First-principles data

MgGe₂O₅ in Pbam, #55 by PBEsol → ΔE_f -2.03 eV atom⁻¹